We ran r2SCAN+U on MnZn2SiO6 (space group P2_1) and found that its m*_DOS (electrons) is 5.7 m_0, its effective conduction band density of states (300 K) is 3.4e+20 cm^-3, its spacing of the two lowest conduction bands in the spin channel of the CBM is 0.00 eV, its exchange splitting between the conduction band minima of the two spin channels is 1.46 eV, its valence-band hole effective mass is 7.8 m_0 and its m*_DOS,h is 7.1 m_0.

When TaCu3Te3Se (space group R3m) is calculated with r2SCAN+rVV10, the m*_DOS (electrons) is 2.5 m_0, the effective conduction band density of states (300 K) is 9.7e+19 cm^-3, the CB1–CB2 separation is 0.42 eV, the valence-band hole effective mass is 0.47 m_0, the m*_DOS,h is 0.45 m_0 and the effective valence band density of states (300 K) is 7.6e+18 cm^-3.

We ran r2SCAN on IrCs3H6 (space group Fm-3m) and found that its m*_DOS (electrons) is 1.2 m_0, its effective conduction band density of states (300 K) is 3.1e+19 cm^-3, its CB1–CB2 separation is 0.00 eV, its valence-band hole effective mass is 25 m_0, its m*_DOS,h is 30 m_0 and its effective valence band density of states (300 K) is 4.1e+21 cm^-3.

We ran r2SCAN on Ba4AgF10 (space group R-3m) and found that its m*_DOS (electrons) is 1.2 m_0, its effective conduction band density of states (300 K) is 3.3e+19 cm^-3, its spacing of the two lowest conduction bands in the spin channel of the CBM is 4.79 eV, its exchange splitting between the conduction band minima of the two spin channels is 4.67 eV, its valence-band hole effective mass is 2.5 m_0 and its m*_DOS,h is 4.8 m_0.

When NaYMnBr6 (space group P-31c) is calculated with r2SCAN+U+rVV10, the m*_DOS (electrons) is 6.4 m_0, the effective conduction band density of states (300 K) is 4e+20 cm^-3, the spacing of the two lowest conduction bands in the spin channel of the CBM is 0.04 eV, the valence-band hole effective mass is 10 m_0, the m*_DOS,h is 13 m_0 and the effective valence band density of states (300 K) is 1.1e+21 cm^-3.

We ran r2SCAN+U+rVV10 on C12H18Mn3N4O18 (space group P-1) and found that its m*_DOS (electrons) is 5.6 m_0, its effective conduction band density of states (300 K) is 3.4e+20 cm^-3, its spacing of the two lowest conduction bands in the spin channel of the CBM is 0.14 eV, its exchange splitting between the conduction band minima of the two spin channels is 0.01 eV, its valence-band hole effective mass is 7.6 m_0 and its m*_DOS,h is 5.8 m_0.

We ran r2SCAN on K2HAsO4·6H2O (space group Cc) and found that its m*_DOS (electrons) is 0.56 m_0, its effective conduction band density of states (300 K) is 1.1e+19 cm^-3, its CB1–CB2 separation is 0.70 eV, its valence-band hole effective mass is 30 m_0, its m*_DOS,h is 15 m_0 and its effective valence band density of states (300 K) is 1.4e+21 cm^-3.

When C10H16N4O7Zn (space group P-1) is calculated with r2SCAN+rVV10, the m*_DOS (electrons) is 4.2 m_0, the effective conduction band density of states (300 K) is 2.2e+20 cm^-3, the CB1–CB2 separation is 0.02 eV, the m*_DOS,h is 20 m_0, the effective valence band density of states (300 K) is 2.3e+21 cm^-3 and the energy offset between the first and second valence bands is 0.04 eV.

We ran r2SCAN on ZrCuNaS3 (space group Cmcm) and found that its m*_DOS (electrons) is 1.6 m_0, its effective conduction band density of states (300 K) is 5.3e+19 cm^-3, its CB1–CB2 separation is 0.00 eV, its valence-band hole effective mass is 0.68 m_0, its m*_DOS,h is 1.7 m_0 and its effective valence band density of states (300 K) is 5.5e+19 cm^-3.

We ran r2SCAN on GaAuTi (space group F-43m) and found that its m*_DOS (electrons) is 2.0 m_0, its effective conduction band density of states (300 K) is 7e+19 cm^-3, its CB1–CB2 separation is 0.27 eV, its valence-band hole effective mass is 1.7 m_0, its m*_DOS,h is 7.0 m_0 and its effective valence band density of states (300 K) is 4.6e+20 cm^-3.

When Tl2TeS3 (space group Pnma) is calculated with r2SCAN+rVV10, the m*_DOS (electrons) is 1.5 m_0, the effective conduction band density of states (300 K) is 4.8e+19 cm^-3, the CB1–CB2 separation is 0.06 eV, the valence-band hole effective mass is 0.73 m_0, the m*_DOS,h is 0.90 m_0 and the effective valence band density of states (300 K) is 2.1e+19 cm^-3.

When Na2AmO2(BO3) (space group Cmcm) is calculated with r2SCAN, the m*_DOS (electrons) is 14 m_0, the effective conduction band density of states (300 K) is 1.4e+21 cm^-3, the spacing of the two lowest conduction bands in the spin channel of the CBM is 0.03 eV, the valence-band hole effective mass is 5.8 m_0, the m*_DOS,h is 5.5 m_0 and the effective valence band density of states (300 K) is 3.2e+20 cm^-3.

When PaCoNaO4 (space group Imma) is calculated with r2SCAN+U, the m*_DOS (electrons) is 15 m_0, the effective conduction band density of states (300 K) is 1.4e+21 cm^-3, the spacing of the two lowest conduction bands in the spin channel of the CBM is 0.00 eV, the valence-band hole effective mass is 5.5 m_0, the m*_DOS,h is 5.1 m_0 and the effective valence band density of states (300 K) is 2.9e+20 cm^-3.

When InZnAgSe3 (space group Cm) is calculated with r2SCAN+rVV10, the m*_DOS (electrons) is 0.084 m_0, the effective conduction band density of states (300 K) is 6.1e+17 cm^-3, the CB1–CB2 separation is 2.28 eV, the valence-band hole effective mass is 0.66 m_0, the m*_DOS,h is 2.2 m_0 and the effective valence band density of states (300 K) is 7.9e+19 cm^-3.

We ran r2SCAN+rVV10 on Cs3K2CuP2 (space group R-3m) and found that its m*_DOS (electrons) is 0.91 m_0, its effective conduction band density of states (300 K) is 2.2e+19 cm^-3, its CB1–CB2 separation is 0.00 eV, its valence-band hole effective mass is 1.7 m_0, its m*_DOS,h is 7.4 m_0 and its effective valence band density of states (300 K) is 5.1e+20 cm^-3.

We ran r2SCAN on KAl3(SO4)2(OH)6 (space group R-3m) and found that its m*_DOS (electrons) is 0.50 m_0, its effective conduction band density of states (300 K) is 9e+18 cm^-3, its CB1–CB2 separation is 2.12 eV, its valence-band hole effective mass is 2.6 m_0, its m*_DOS,h is 6.1 m_0 and its effective valence band density of states (300 K) is 3.8e+20 cm^-3.

When PuTlRbCl6 (space group P-31c) is calculated with r2SCAN+rVV10, the m*_DOS (electrons) is 13 m_0, the effective conduction band density of states (300 K) is 1.2e+21 cm^-3, the spacing of the two lowest conduction bands in the spin channel of the CBM is 0.00 eV, the exchange splitting between the conduction band minima of the two spin channels is 1.05 eV, the valence-band hole effective mass is 7.5 m_0 and the m*_DOS,h is 6.5 m_0.

When C16H11NO2 (space group P-1) is calculated with r2SCAN+rVV10, the m*_DOS (electrons) is 3.1 m_0, the effective conduction band density of states (300 K) is 1.4e+20 cm^-3, the CB1–CB2 separation is 0.20 eV, the valence-band hole effective mass is 3.8 m_0, the m*_DOS,h is 3.8 m_0 and the effective valence band density of states (300 K) is 1.8e+20 cm^-3.

We ran r2SCAN+rVV10 on C13H13OP (space group Pc) and found that its m*_DOS (electrons) is 4.7 m_0, its effective conduction band density of states (300 K) is 2.6e+20 cm^-3, its CB1–CB2 separation is 0.00 eV, its valence-band hole effective mass is 8.2 m_0, its m*_DOS,h is 9.2 m_0 and its effective valence band density of states (300 K) is 7e+20 cm^-3.

We ran r2SCAN+rVV10 on Tl3Y2BiSe6 (space group C2/m) and found that its m*_DOS (electrons) is 0.34 m_0, its effective conduction band density of states (300 K) is 5e+18 cm^-3, its CB1–CB2 separation is 0.74 eV, its valence-band hole effective mass is 0.37 m_0, its m*_DOS,h is 0.38 m_0 and its effective valence band density of states (300 K) is 6e+18 cm^-3.

When TlCl (space group Pm-3m) is calculated with r2SCAN+rVV10, the m*_DOS (electrons) is 0.52 m_0, the effective conduction band density of states (300 K) is 9.4e+18 cm^-3, the CB1–CB2 separation is 4.41 eV, the valence-band hole effective mass is 0.46 m_0, the m*_DOS,h is 0.95 m_0 and the effective valence band density of states (300 K) is 2.3e+19 cm^-3. In the lab, it shows a hole mass of 0.58 m_e (CsCl structure, along parallel, polaron mass, X point).

When VLiRb2I6 (space group C2/m) is calculated with r2SCAN+U+rVV10, the m*_DOS (electrons) is 3.5 m_0, the effective conduction band density of states (300 K) is 1.6e+20 cm^-3, the spacing of the two lowest conduction bands in the spin channel of the CBM is 0.92 eV, the valence-band hole effective mass is 1.1 m_0, the m*_DOS,h is 3.1 m_0 and the effective valence band density of states (300 K) is 1.3e+20 cm^-3.

When C3H6N4O3 (space group C2/c) is calculated with r2SCAN+rVV10, the m*_DOS (electrons) is 6.0 m_0, the effective conduction band density of states (300 K) is 3.7e+20 cm^-3, the CB1–CB2 separation is 0.00 eV, the valence-band hole effective mass is 13 m_0, the m*_DOS,h is 11 m_0 and the effective valence band density of states (300 K) is 8.9e+20 cm^-3.

When ScHo2Na3Se6 (space group C2/m) is calculated with r2SCAN+rVV10, the m*_DOS (electrons) is 1.4 m_0, the effective conduction band density of states (300 K) is 4e+19 cm^-3, the CB1–CB2 separation is 0.30 eV, the valence-band hole effective mass is 0.67 m_0, the m*_DOS,h is 1.4 m_0 and the effective valence band density of states (300 K) is 4e+19 cm^-3.

We ran r2SCAN on CdLi2SiO4 (space group Pnma) and found that its m*_DOS (electrons) is 0.44 m_0, its effective conduction band density of states (300 K) is 7.4e+18 cm^-3, its CB1–CB2 separation is 1.18 eV, its valence-band hole effective mass is 4.1 m_0, its m*_DOS,h is 11 m_0 and its effective valence band density of states (300 K) is 9.5e+20 cm^-3.

We ran r2SCAN+rVV10 on C10H24CdCl2N4S2 (space group P-1) and found that its m*_DOS (electrons) is 5.0 m_0, its effective conduction band density of states (300 K) is 2.8e+20 cm^-3, its CB1–CB2 separation is 0.64 eV, its valence-band hole effective mass is 6.0 m_0, its m*_DOS,h is 7.3 m_0 and its effective valence band density of states (300 K) is 5e+20 cm^-3.

When K3NaN2O6 (space group P-3m1) is calculated with r2SCAN, the m*_DOS (electrons) is 7.1 m_0, the effective conduction band density of states (300 K) is 4.8e+20 cm^-3, the spacing of the two lowest conduction bands in the spin channel of the CBM is 1.55 eV, the valence-band hole effective mass is 13 m_0, the m*_DOS,h is 15 m_0 and the effective valence band density of states (300 K) is 1.5e+21 cm^-3.

When VZn2O4 (space group P4_122) is calculated with r2SCAN+U, the m*_DOS (electrons) is 14 m_0, the effective conduction band density of states (300 K) is 1.4e+21 cm^-3, the spacing of the two lowest conduction bands in the spin channel of the CBM is 0.03 eV, the valence-band hole effective mass is 8.1 m_0, the m*_DOS,h is 7.5 m_0 and the effective valence band density of states (300 K) is 5.1e+20 cm^-3.

We ran r2SCAN+rVV10 on C6H12N2O4 (space group P2_1) and found that its m*_DOS (electrons) is 3.8 m_0, its effective conduction band density of states (300 K) is 1.8e+20 cm^-3, its CB1–CB2 separation is 0.00 eV, its valence-band hole effective mass is 12 m_0, its m*_DOS,h is 13 m_0 and its effective valence band density of states (300 K) is 1.2e+21 cm^-3.

We ran r2SCAN+rVV10 on ZrTlLiBr6 (space group P-31c) and found that its m*_DOS (electrons) is 2.8 m_0, its effective conduction band density of states (300 K) is 1.2e+20 cm^-3, its CB1–CB2 separation is 0.10 eV, its valence-band hole effective mass is 0.79 m_0, its m*_DOS,h is 0.75 m_0 and its effective valence band density of states (300 K) is 1.6e+19 cm^-3.

When K2SeO4 (space group Fddd) is calculated with r2SCAN, the m*_DOS (electrons) is 0.58 m_0, the effective conduction band density of states (300 K) is 1.1e+19 cm^-3, the CB1–CB2 separation is 1.34 eV, the valence-band hole effective mass is 9.8 m_0, the m*_DOS,h is 14 m_0 and the effective valence band density of states (300 K) is 1.3e+21 cm^-3.

When Rb2Na4Co2O5 (space group P42/mnm) is calculated with r2SCAN+U, the m*_DOS (electrons) is 0.64 m_0, the effective conduction band density of states (300 K) is 1.3e+19 cm^-3, the spacing of the two lowest conduction bands in the spin channel of the CBM is 0.44 eV, the m*_DOS,h is 27 m_0, the effective valence band density of states (300 K) is 3.5e+21 cm^-3 and the separation of the two highest valence bands in the VBM spin channel is 0.00 eV.